Computed values

Compound; Space group; System; Method; Mean O 1s binding energy with a core hole [eV]; Range of the O 1s binding energies over the sites [eV]
hexagonal Sr10V6O25; P-6; element: O; r²SCAN, with a core hole; 529.30; 3.19